DFT results

r2SCAN gives In4PO4I (C2/m) (+1% axial strain in the [100] direction) a longest P–neighbour distance in the first coordination sphere of 2.646 Å and an average strain perpendicular to the loading direction of -0.322 %.